Calculated properties

Q: What does r²SCAN-D4//ωB97X-D3(BJ) give for the gas-phase dissociation AlMe3(NH3) → AlMe2(NH3) + CH3 (remark: not checked against measurements)?
A: The bond dissociation energy at 0 K is 3.37 eV.

Task: estimate the r²SCAN-D4//ωB97X-D3(BJ) result for the gas-phase dissociation W(CO)5(OH2) → W(CO)5 + H2O (remark: not checked against measurements).
Answer: bond dissociation energy at 0 K 0.96 eV

Task: estimate the B2GP-PLYP-D3(BJ)//ωB97X-D3(BJ) result for the gas-phase dissociation GaCl3(NCMe) → GaCl3 + MeCN (NCMe: acetonitrile) (remark: not checked against measurements).
Answer: bond dissociation energy at 0 K 0.97 eV

Q: What does B2GP-PLYP-D3(BJ)//ωB97X-D3(BJ) give for the gas-phase dissociation HfEt(NMe2)3 → HfEt(NMe2)2 + NMe2 (remark: not checked against measurements)?
A: The bond dissociation energy at 0 K is 4.33 eV.

Task: estimate the CCSD(T)//ωB97X-D3(BJ) result for the gas-phase dissociation tBuNHNH2 → tBu + N2H3 (parent molecule: tert-butylhydrazine) (remark: not checked against measurements).
Answer: bond dissociation energy at 0 K 2.82 eV

Q: What does PBE0-D3(BJ)//ωB97X-D3(BJ) give for the gas-phase dissociation GeMe3(OSiH3) → GeMe2(OSiH3) + CH3 (remark: not checked against measurements)?
A: The bond dissociation energy at 0 K is 3.35 eV.

Task: estimate the CCSD(T)//ωB97X-D3(BJ) result for the gas-phase dissociation nPr → C2H4 + CH3 (parent molecule: propyl radical) (remark: not checked against measurements).
Answer: bond dissociation energy at 0 K 0.94 eV

Q: What does ωB97M-V//ωB97X-D3(BJ) give for the gas-phase dissociation HMe-amd → CH3NHCNCH3 + CH3 (parent molecule: N,N'-dimethylacetamidine) (remark: not checked against measurements)?
A: The bond dissociation energy at 0 K is 3.82 eV.

Q: What does ωB97M-V//ωB97X-D3(BJ) give for the gas-phase dissociation nHexNH2 → CH3CH2CH2CH2CH2CH2NH + H (parent molecule: hexylamine) (remark: not checked against measurements)?
A: The bond dissociation energy at 0 K is 4.21 eV.

Q: What does r²SCAN-D4//ωB97X-D3(BJ) give for the gas-phase dissociation MoHCl → MoCl + H (remark: not checked against measurements)?
A: The bond dissociation energy at 0 K is 2.44 eV.

Q: What does ωB97M-V//ωB97X-D3(BJ) give for the gas-phase dissociation Rh(Me-amd)(C2H4) → Rh(C2H4) + Me-amd (Me-amd: N,N'-dimethylacetamidinato) (remark: not checked against measurements)?
A: The bond dissociation energy at 0 K is 3.05 eV.

Q: What does B2GP-PLYP-D3(BJ)//ωB97X-D3(BJ) give for the gas-phase dissociation InCl2(StBu) → InCl2 + StBu (remark: not checked against measurements)?
A: The bond dissociation energy at 0 K is 2.94 eV.

Task: estimate the ωB97M-V//ωB97X-D3(BJ) result for Pb(OH) → Pb + OH (gas phase) (remark: not checked against measurements; an atom's spin-orbit lowering may be too small).
Answer: bond dissociation energy at 0 K 2.83 eV

Task: estimate the ωB97M-V//ωB97X-D3(BJ) result for BCl₃(AsH₃) → BCl₃ + AsH₃ (gas phase) (remark: not checked against measurements).
Answer: bond dissociation energy at 0 K -0.09 eV

Q: What does r²SCAN-D4//ωB97X-D3(BJ) give for the gas-phase dissociation Ta(NtBu)(NMe2) → Ta(NMe2) + NtBu (remark: not checked against measurements)?
A: The bond dissociation energy at 0 K is 5.76 eV.

Task: estimate the r²SCAN-D4//ωB97X-D3(BJ) result for the gas-phase dissociation AlH(NMe2)2 → AlH(NMe2) + NMe2 (remark: not checked against measurements).
Answer: bond dissociation energy at 0 K 3.58 eV

Q: What does B2GP-PLYP-D3(BJ)//ωB97X-D3(BJ) give for RhH(PF₃)₄ → RhH(PF₃)₃ + PF₃ (gas phase) (remark: not checked against measurements)?
A: The bond dissociation energy at 0 K is 1.53 eV.

Q: What does CCSD(T)//ωB97X-D3(BJ) give for La(SH) → La + SH (gas phase) (remark: not checked against measurements; spin-contaminated; an atom's spin-orbit lowering may be too small)?
A: The bond dissociation energy at 0 K is 3.74 eV.

Task: estimate the B2GP-PLYP-D3(BJ)//ωB97X-D3(BJ) result for the gas-phase dissociation FeCpCl(CO)2 → FeCl(CO)2 + Cp (remark: not checked against measurements; a ground state's spin is unsure; spin-contaminated).
Answer: bond dissociation energy at 0 K 3.33 eV

Task: estimate the r²SCAN-D4//ωB97X-D3(BJ) result for H atom loss from gaseous SnHI₂ to form SnI₂ (remark: not checked against measurements).
Answer: bond dissociation energy at 0 K 1.29 eV

Q: What does r²SCAN-D4//ωB97X-D3(BJ) give for the gas-phase dissociation BCl3(thf) → BCl3 + THF (thf: tetrahydrofuran) (remark: not checked against measurements)?
A: The bond dissociation energy at 0 K is 0.69 eV.

Q: What does CCSD(T)//ωB97X-D3(BJ) give for O atom loss from gaseous SiOF(OH) to form SiF(OH) (remark: not checked against measurements)?
A: The bond dissociation energy at 0 K is 5.48 eV.

Task: estimate the PBE0-D3(BJ)//ωB97X-D3(BJ) result for H atom loss from gaseous C₂H₅F to form CH₃CHF (parent molecule: fluoroethane) (remark: not checked against measurements).
Answer: bond dissociation energy at 0 K 4.01 eV

Q: What does PBE0-D3(BJ)//ωB97X-D3(BJ) give for the gas-phase dissociation Mg(NH2)(OtBu) → Mg(OtBu) + NH2 (remark: not checked against measurements)?
A: The bond dissociation energy at 0 K is 3.34 eV.

Task: estimate the PBE0-D3(BJ)//ωB97X-D3(BJ) result for the gas-phase dissociation Sn(OMe)2 → Sn(OMe) + OCH3 (remark: not checked against measurements).
Answer: bond dissociation energy at 0 K 3.33 eV

Q: What does ωB97M-V//ωB97X-D3(BJ) give for the gas-phase dissociation MoBr2(CO)4 → MoBr2(CO)3 + CO (remark: not checked against measurements; a ground state's spin is unsure)?
A: The bond dissociation energy at 0 K is 1.17 eV.

Q: What does PBE0-D3(BJ)//ωB97X-D3(BJ) give for the gas-phase dissociation Hf(NEt2)2 → Hf(NEt2) + NEt2 (remark: not checked against measurements)?
A: The bond dissociation energy at 0 K is 3.63 eV.

Task: estimate the PBE0-D3(BJ)//ωB97X-D3(BJ) result for the gas-phase dissociation IrCp(chd) → IrCp + chd (chd: 1,3-cyclohexadiene) (remark: not checked against measurements).
Answer: bond dissociation energy at 0 K 4.91 eV

Q: What does r²SCAN-D4//ωB97X-D3(BJ) give for Cl atom loss from gaseous SnClI₂ to form SnI₂ (remark: not checked against measurements)?
A: The bond dissociation energy at 0 K is 2.27 eV.

Q: What does ωB97M-V//ωB97X-D3(BJ) give for the gas-phase dissociation AlMe(SMe) → Al(SMe) + CH3 (remark: not checked against measurements)?
A: The bond dissociation energy at 0 K is 1.60 eV.

Q: What does r²SCAN-D4//ωB97X-D3(BJ) give for F atom loss from gaseous ZrF₂Cl to form ZrFCl (remark: not checked against measurements)?
A: The bond dissociation energy at 0 K is 6.89 eV.

Task: estimate the CCSD(T)//ωB97X-D3(BJ) result for Cl atom loss from gaseous MoSCl₃ to form MoSCl₂ (remark: not checked against measurements; some of this molecule's thresholds have a large triples correction).
Answer: bond dissociation energy at 0 K 3.36 eV